Calculated properties

BaPt (10-10) surface [No. 194] by RPBE => adsorption energy of N by RPBE 0.86 eV
BaAu5 [P6/mmm], neutral Au vacancy, Au-rich by DFT (r2SCAN) => defect formation energy 0.6 eV
Sc5Bi4Se [No. 139] by r2SCAN+rVV10 => shear modulus 40 GPa, Young's modulus 100 GPa
Zr2Ta3Ga2Ge2 [No. 14] by DFT (r2SCAN) => density 10.66 g/cm³, cohesive energy 6.05 eV/atom, states at Fermi level 0.371 per eV per atom
Ir2Si [Pnma], (111) surface by DFT (PBEsol) => work function 5.1 eV
Ni7Ru [Fm-3m] by DFT (r2SCAN) => largest atomic moment 1.49 μB, magnetisation 0.95 T, size of the spin polarisation at Fermi level 63 %, lead of parallel spins over the best other order 62 meV per magnetic atom
Sc5Ge3 [No. 193] by r2SCAN, quasi-harmonic to first order => mean linear thermal expansion at 300 K by r2SCAN 10.6 10⁻⁶/K, mean linear thermal expansion from 300 to 1000 K by r2SCAN 11.3 10⁻⁶/K, mean Grüneisen parameter at 300 K by r2SCAN 1.42, thermal pressure coefficient at 300 K by r2SCAN 2.77 MPa/K, thermal expansion along a at 300 K by r2SCAN 9.0 10⁻⁶/K, thermal expansion along b at 300 K by r2SCAN 9.0 10⁻⁶/K
RbCa2As5 [No. 36] by r2SCAN+rVV10 => bulk modulus 41 GPa
Cd2SbBr [I-42d] by r2SCAN+rVV10 => density 5.18 g/cm³, energy above competing phases 75 meV/atom, cohesive energy 2.08 eV/atom
Bi16Zr7SiO40 [No. 8] by DFT (r2SCAN) => volume 13 Å³ per atom
Cu16Zn7FeSn8S32 [I-4] by DFT (r2SCAN) => volume 20 Å³ per atom
MgAl2GeN4 [Pmn21] by hybrid DFT (HSE06) => theoretical least direct gap 4.85 eV, theoretical band gap with spin-orbit coupling 4.85 eV